According to PBEsol on HSE06 geometries, Ga on Si's site next to interstitial C in diamond cubic Si in Fd-3m (charge 0, spin 1/2, about C2v symmetry, nucleus: Si with 4 Si at 2.33 to 2.36 Å, 3.23 Å from the atom with the most spin, mean of 4 alike) (remark: the isotropic part lacks core polarization) has an isotropic hyperfine constant a(²⁹Si) of -29.8 MHz and an anisotropic HF interaction constant b for ²⁹Si (defined by A∥ = a + 2b) of -4.10 MHz.
At the PBEsol on HSE06 geometries level, an interstitial hydrogen atom in 3C-silicon carbide in F-43m, #216 (3C polytype, charge 0, spin 1/2, about Cs symmetry, nucleus: Si with 4 C at 1.87 to 1.90 Å, 2.71 Å from the atom with the most spin, mean of 3 alike) (remark: this charge is never the stable one; the cell is far too small for this state; the isotropic part lacks core polarization) shows an isotropic hyperfine constant a(²⁹Si) of -5.49 MHz and an anisotropic HF interaction constant b for ²⁹Si (defined by A∥ = a + 2b) of -0.48 MHz.